Task: estimate the r2SCAN-L result for Au substituting for Pd in Sc4PdNi3 (R-3m) (1 in 4) (remark: doubtful: it includes the strain energy of another functional's geometry).
Answer: substitution energy 0.3 eV

Task: estimate the r2SCAN meta-GGA result for Cs substituting for Ba (site 3 of 3) in Ba4Nb2O9 (P63/m) (1 in 8).
Answer: substitution energy 4.4 eV

Task: estimate the r2SCAN+D3(BJ) result for Ru_{Li} in NbLiO2 (P63/mmc) (1 out of 8).
Answer: substitution energy 7.5 eV

Q: What does HSE06 hybrid DFT give for Cd substituting for Ga in Sr3Ga3Si2SbO14 (P321) (1 in 6)?
A: The substitution energy is 5.2 eV.

Task: estimate the HSE06 hybrid DFT result for Pb_{Sn} in SnSrGeO5 (C2/c) (1 out of 4).
Answer: substitution energy 2.9 eV

Q: What does HSE06 hybrid DFT give for Pt_{Pd} in PdMnNb2 (P4/mmm) (1 out of 8)?
A: The substitution energy is -0.6 eV.

Task: estimate the r2SCAN meta-GGA result for Ni_{Cr} in TiCrAgS4 (P2/m) (1 out of 4).
Answer: substitution energy 2.0 eV

Q: What does r2SCAN meta-GGA give for Si_{Ga} in Ga2Pt9Cr (P4/mmm) (1 out of 8)?
A: The substitution energy is 0.2 eV.